Calculated properties

Within r2SCAN, rhombohedral sodium scandium indium sulfide (Na4Sc3InS8) in No. 166 is found to have a formation energy of -1.8 eV/atom. tetragonal intermetallic Rh5CuGa4 in No. 123 was studied in r2SCAN, where its unscreened Drude ħω_p equals 4.26 eV, its lowest unscreened intraband plasma energy over electric-field directions equals 3.67 eV, its lowest plasmon energy ħω_pl equals 19.53 eV, its αs (opaque sample) equals 44 %, its light transmittance τv of a 10 nm layer equals 26 % and its width of the hyperbolic frequency range equals 0.00 eV. tetragonal intermetallic Y2InGa in No. 123 was studied in r2SCAN, where its cell volume per atom equals 25 Å^3/atom. Within r2SCAN, cubic intermetallic HfNbMnCo in No. 216 is found to have a Co spin moment magnitude (with SOC) of 1.43 Bohr magnetons and a total spin magnetization with SOC of 1.17 μB per formula unit.